Calculated properties

Fe2PtPdNi2 (space group P4/mmm), (101) facet, film 10.2 angstroms in thickness / DFT (PBEsol) / work function 4.68 eV
SrPdNiGa5 (space group Imm2), (100) facet, film 10.0 angstroms in thickness / DFT (PBEsol) / work function 4.07 eV
BaPtAl2 (space group Cmcm), (001) surface, 11.0 Å film / DFT (PBEsol) / work function 3.51 eV
TiSi2-type RuAl2, (100) facet, film 10.6 angstroms in thickness / DFT (r2SCAN) / work function 4.61 eV
MoAs2 (space group C2/m), (010) facet, film 8.2 angstroms in thickness / DFT (r2SCAN) / work function 4.68 eV
Ba4CaZn (space group P4/mmm), (101) facet, film 8.0 angstroms in thickness / vdW-DF2 / work function 2.76 eV
Ba2LuWO6 (space group Fm-3m), (110) surface, 5.9 Å film / N12 / work function 3.22 eV
Sc5CoAg4 (space group P4/mmm), (110) facet, film 9.2 angstroms in thickness / hybrid DFT (HSE06) (remark: doubtful) / work function 3.50 eV
La5In3 (space group I4/mcm), (101) surface, 11.0 Å film / HISS / work function 3.18 eV
Ni3AuSn6 (space group R-3m), (11-20) surface, 4.3 Å film / DFT (PBEsol) / work function 4.41 eV
Ti3RhPt2 (space group P4/mmm), (110) facet, film 8.0 angstroms in thickness / HISS / work function 4.03 eV
MgAuSb, film with its surfaces parallel to the (110) planes, about 11 Å thick, orientation given in the ordered crystal's axes, with zinc in place of the outermost magnesium / DFT (r2SCAN) / work function 4.39 eV
In4AsSb3 (space group C2/m), (010) facet, film 6.2 angstroms in thickness / r2SCAN+D3(BJ)-ATM / work function 4.39 eV
Sc3Pt2Ga3 (space group P-62m), (10-10) facet, film 12.2 angstroms in thickness / DFT (r2SCAN) / work function 3.65 eV
LaPtGeSi (space group P21/m), (110) surface, 9.0 Å film / vdW-DF3-opt2 / work function 3.81 eV
ScHfRuCo (space group F-43m), (110) facet, film 4.4 angstroms in thickness / hybrid DFT (HSE06) (remark: doubtful) / work function 3.93 eV
SrAg4 (space group I4/mmm), (100) surface, 8.6 Å film / DFT (PBEsol) / work function 3.44 eV
Ru4Rh3Ni (space group P-6m2), (11-20) surface, 4.0 Å film / DFT (PBEsol) / work function 4.58 eV
In3Sn (space group I4/mmm), (100) facet, film 9.4 angstroms in thickness / optPBE-vdW / work function 4.09 eV
LaCoPdP2 (space group P4/nmm), (110) facet, film 6.2 angstroms in thickness / DFT (PBEsol) / work function 3.93 eV
Ni3AgSn2Sb (space group Cm), (010) surface, 10.3 Å film / hybrid DFT (HSE06) / work function 4.59 eV
Sc3PdNi2 (space group P4/mmm), (110) facet, film 4.5 angstroms in thickness / DFT (r2SCAN) / work function 3.28 eV
NbPtCu, film with its surfaces parallel to the (11-20) planes, ca. 9 Å thick, outermost copper exchanged for nickel / DFT (r2SCAN) / work function 4.66 eV
SrNi3Ge2 (space group P63/mmc), (10-10) facet, film 10.4 angstroms in thickness / HISS / work function 4.24 eV